Simulation summary

Crystal	System	Theory	Remark	Result
amorphous InGaZnO4 surface model (OH coverage = 6.9 nm⁻²)	band of the umbrella of CH3 bonded to C (mixed with the wag of CH2 bonded to C and O; 3 modes per cell) at the reacting site after the step O-H* + Si(OEt)4 → O-Si(OEt)3* + EtOH, 1.2 nm² cell	rev-vdW-DF2	not checked against measurements; one small patch, and a learned potential made the glass; the product may have lower forms	out-of-plane IR intensity per cell 2.1 km/mol
an extra Pt atom in amorphous Ru72B28	relaxed from the largest voids, mean over sites	r²SCAN	a learned potential made the glass	net Bader charge on Pt in the relaxed resting position -0.54 e; atomic volume of Pt at its relaxed site from Bader analysis 16.7 Å3; Pt magnetic moment at the energy minimum 0 μ_B; shortest Pt–X distance (X = any atom), relaxed geometry 2.14 Å
TS2 for aqueous Ga–As hydrolysis of Ga(OH)2(H2O)-AsH2 (GaAs cluster model) by H2O	1 further explicit water, in pure water, hydrolysis; at this point: Ga-O forms and Ga-As breaks	ωB97M-V/SMD//B3LYP-D4	-	Wiberg bond index of the Ga–As bond to the leaving group 0.60; partial charge on the leaving arsenic from intrinsic atomic orbital analysis 0.36 e; Wiberg bond index (WBI) for the incipient Ga–O bond 0.12
wurtzite Al0.67Sc0.33N(0001) film sandwiched between two Pt(111) electrodes under short-circuit boundary conditions	8 cation planes thick, ordered alloy with zigzag chains of the rarer cation, fcc Pt strained to fit the film, abrupt single-domain model, polarized from bottom to top, with one added N atom in the layer of cation plane 3 from the bottom, one per 55 Å², neutral cell, planes counted from the interface that the polarization points away from	r²SCAN+rVV10	not checked against measurements	change in band position relative to the Fermi level in cation plane 1 on introducing the defect 0.11 eV; change in band position relative to the Fermi level in cation plane 2 on introducing the defect 0.19 eV; change in band position relative to the Fermi level in cation plane 3 on introducing the defect 0.20 eV; change in band position relative to the Fermi level in cation plane 4 on introducing the defect 0.18 eV; change in band position relative to the Fermi level in cation plane 5 on introducing the defect 0.17 eV; change in band position relative to the Fermi level in cation plane 6 on introducing the defect 0.12 eV
Si(100)-(2×1), with one H on each dimer atom	band of the skeletal bend at C bonded to two C and O (mixed with the rock of CH3 bonded to C; C-C stretch of CH bonded to two C; the highest in wavenumber of 4 such; 2 modes per cell) at the reacting site after the step Si-H* + Ir(acac)3 → Si-Ir(acac)2* + Hacac, 1.2 nm² cell	GGA-PBEsol	the product may have lower forms	intensity-weighted centroid of the harmonic frequencies 915 cm^-1
bare Ir(111)	band of the Zn-C stretch of CH2 bonded to C and Zn (one mode per cell) at the reacting site before the step ZnEt* → Zn* + Et* (earlier: ZnEt2 dissociates at its bond to Et), 1.0 nm² cell	GGA-PBEsol	such values missed their lab check in r2SCAN+rVV10	harmonic vibrational frequency 510 cm^-1
w-aluminium nitride	Mg–Ca complex (Mg_Al–Ca_Al), charge 0, spin 1, about Cs symmetry, nucleus: Al with 4 N at 1.83 to 1.92 Å, 1.92 Å from the atom with the most spin, mean of 2 alike	r²SCAN on HSE06 geometries	the ground state is unsure; the isotropic part lacks core polarization	isotropic ²⁷Al HFCC -12.6 MHz; axial part b of the aluminum-27 hyperfine interaction (A∥ = A_iso + 2b) 0.28 MHz
hydroxylated anatase TiO2(001) surface (4.7 terminal OH/nm²)	C atom (in C6H16N2Ti; bonded to 3 H and N; 2.3 Å above the adsorbate-free surface's top heavy atom) of the adsorbed product of the step O-H* + O-Ti(NEtMe)3* → (O)2Ti(NEtMe)2* + HNEtMe (earlier: Ti(NEtMe)4 binds at O-H and loses NEtMe as HNEtMe), coverage 0.78 per nm²	PBEsol ΔSCF on r²SCAN+rVV10 geometries	not checked against measurements; the real surface's full reconstruction is left out; the product may have lower forms	core-level C 1s binding-energy shift (relative to C bonded to 3 H and N in gaseous Ti(NEtMe)4, a mean over 4 such atoms) 0.29 eV